DFT results

## WCo3 (space group P-6m2)
r²SCAN results
total magnetic moment per atom: 0.0 Bohr magnetons per atom

## tetragonal Ti-Co-Bi compound TiCo5Bi (space group P4/mmm)
r²SCAN results
remark: the magnetic order is undecided
total magnetic moment per atom: 1.0 Bohr magnetons per atom